Calculated properties

1. SrPd4P2 (P42/mnm), (211) surface: DFT (r2SCAN) electron work function 3.90 eV
2. tetragonal Ga$_{2}$SbS$_{4}$ (P4/nnc): Boltzmann equation in r2SCAN+rVV10 ratio of coherence conductivity κ$_{c}$ to total lattice thermal conductivity κ$_{L}$ at 300 K (BTE with the r2SCAN functional) 7.40 %, κ$_{L}$,max/κ$_{L}$,min at 300 K (r2SCAN, BTE) 1.77, smallest eigenvalue of the κ$_{L}$ tensor at 300 K (r2SCAN-BTE) 2.76 W m⁻¹ K⁻¹, mean fractional phonon linewidth at T = 300 K from r²SCAN Boltzmann transport calculations 2.02 %, average κ$_{L}$ at 300 K (BTE, r2SCAN) 3.47 W m⁻¹ K⁻¹, r²SCAN+rVV10 κ$_{l}$,avg at T = 300 K and grain size d = 20 nm 1.34 W m⁻¹ K⁻¹
3. monoclinic AgTa$_{3}$O$_{8}$ (P2$_{1}$/c): DFT (r2SCAN) calculated density 8.64 g cm⁻³, energy above the convex hull of competing phases 14 meV per atom, E$_{coh}$ 6.85 eV/atom
4. TiMn2 (P63/mmc): DFT (r2SCAN) bulk elastic modulus 87 GPa
5. tetragonal Al$_{2}$SiTe (I$\bar{4}$2d): hybrid DFT (HSE06) calculated direct band gap 1.59 eV, calculated density 3.30 g cm⁻³, energy above the convex hull of competing phases 36 meV per atom
6. cubic Sc$_{4}$GeTe$_{3}$ (Pm$\bar{3}$m), spin-orbit: if heavy: the Boltzmann equation for a metal (r2SCAN, scaled by Ziman's formula, with PBEsol's spin-orbit correction) ρ$_{ph}$(77 K) from Ziman's formula (r2SCAN, with any SOC correction) 5.38 μΩ-cm
7. orthorhombic CsY$_{3}$O$_{5}$ (Pnma): hybrid DFT (HSE06) calculated band gap E$_{g}$ 5.36 eV
8. trigonal Al$_{4}$V$_{2}$O$_{9}$ (P$\bar{3}$c1): r2SCAN+U with the gap of HSE06, with independent particles imaginary part of the film's refractive index at 193 nm 0.21, index of refraction of the film at 193 nm 2.15
9. monoclinic K$_{2}$In$_{2}$Te$_{3}$ (C2/m): hybrid DFT (HSE06) calculated direct band gap 1.63 eV
10. tetragonal Y$_{4}$ZrRh$_{5}$ (111) (P4/mmm): DFT (r2SCAN) surface energy per unit area 1.44 J/m2
11. tetragonal CaCu$_{2}$O$_{4}$ (I4$_{1}$/a), temperature: 300, carriers: holes, doping: 19: AMSET, without screening, in r2SCAN+U with spin-orbit coupling p-type carrier mobility at 300 K computed with AMSET 4 cm²/Vs, S (AMSET, p = 10¹⁹ cm⁻³, T = 300 K) 577 uV/K, (S²σ)_max for hole doping (AMSET, T = 300 K) 7.8 μW/(cm K²)
12. tetragonal Ca$_{4}$SiAs (I4mm): r2SCAN+rVV10 enthalpy of formation -0.77 eV/atom